First-principles data

Calculations on MoN2W(100) (Imm2) (slab thickness = 7.1 Å) with PBEsol yield a surface energy γ of 2.24 J/m^2. With WC, we obtain for the (010) surface of TaNbP2 (Pc) (14.1 Å film) (remark: doubtful: it includes the strain energy of another functional's geometry) a surface energy γ of 2.65 J/m^2.